B1 lead sulfide, Pb_S + S_Pb antisite pair, charge: 0 by r2SCAN+rVV10 -> energy to exchange two nearby atoms 4.54 eV
Ca2Si5N8 in Cc, Ca_Si + Si_Ca antisite pair, charge: 0 by r²SCAN (remark: ends as another defect, in which an exchanged atom lies far from the site that it was given) -> energy to exchange two nearby atoms 2.86 eV
Ga3AlO6 in R-3, Al_Ga + Ga_Al antisite pair, charge: 0 by r²SCAN -> energy to exchange two nearby atoms -0.04 eV
cubic spinel zinc indate, In_Zn + Zn_In antisite pair, charge: 0 by r²SCAN -> energy to exchange two nearby atoms 0.42 eV
CaFe2O4-type BaGd2O4, Ba_Gd + Gd_Ba antisite pair, charge: 0 by r²SCAN -> energy to exchange two nearby atoms 2.04 eV
ZrTe3 (zirconium tritelluride) in P2_1/m, Te_Zr + Zr_Te antisite pair, charge: 0 by r2SCAN+rVV10 (remark: ends as another defect, in which an exchanged atom lies far from the site that it was given) -> energy to exchange two nearby atoms 2.68 eV
thortveitite-type scandium pyrogermanate, Ge_Sc + Sc_Ge antisite pair, charge: 0 by r²SCAN -> energy to exchange two nearby atoms 2.08 eV
L12 CoPt3, Co_Pt + Pt_Co antisite pair, charge: 0 by r²SCAN -> energy to exchange two nearby atoms 0.56 eV